Simulation summary

Ti5Pt6Cu in Immm
functional: r2SCAN meta-GGA
average Bader charge of Ti: 1.46 e
average Bader charge of Pt: -1.23 e
average Bader charge of Cu: 0.11 e

NpPN in Cmcm, no. 63
functional: r2SCAN meta-GGA
ΔEf: -1.2 eV per atom

RbUO2(NO3)3 in R-3c
functional: r2SCAN meta-GGA
EFG Vzz (N): 0.73 ×10²¹ V/m²
EFG asymmetry parameter η at the N site: 0.03
N quadrupolar coupling magnitude: 0.362 MHz
position of the highest-frequency peak in the nitrogen NQR spectrum: 0.275 MHz

NbNi5 in F-43m, no. 216
functional: r2SCAN meta-GGA
G: 112 GPa
Young's modulus E: 289 GPa
Poisson coefficient: 0.29
crystallographic density Dx: 9.21 g cm⁻³
bulk modulus (K): 229 GPa
elastic anisotropy (universal index): 0.03

BaAg(SO4)2 in C2/m, no. 12
functional: r2SCAN meta-GGA
effective hole mass 10° away from the [101] direction: 6.8 m0
hole effective mass along [010]: 8.0 m0
effective hole mass 14° away from the [10−1] direction: 16 m0

La2MgPt3Ge4 in P-4m2
functional: r2SCAN meta-GGA
n(La 5d) per atom summed over filled states: 2.2
occupied La 5d band center relative to the Fermi level: -2.63 eV
n(La 4f) per atom summed over filled states: 0.2
occupied La 4f band center relative to the Fermi level: -1.82 eV
n(Pt 5d) per atom summed over filled states: 8.9
occupied Pt 5d band center relative to the Fermi level: -3.80 eV

Sr3Ca2Si2N6 in C2/c, no. 15
functional: r2SCAN meta-GGA
Si–N nearest-neighbor distance: 1.72 Å
Ca–N nearest-neighbor distance: 2.33 Å
Sr–N nearest-neighbor distance: 2.48 Å

LaYCu4 in Immm, no. 71
functional: r2SCAN meta-GGA
EFG Vzz (La): -2.04 ×10²¹ V/m²
EFG asymmetry parameter η at the La site: 0.05
La quadrupolar coupling magnitude: 10.2 MHz
position of the highest-frequency peak in the lanthanum NQR spectrum: 2.18 MHz
EFG Vzz (Y): -1.17 ×10²¹ V/m²
EFG asymmetry parameter η at the Y site: 0.43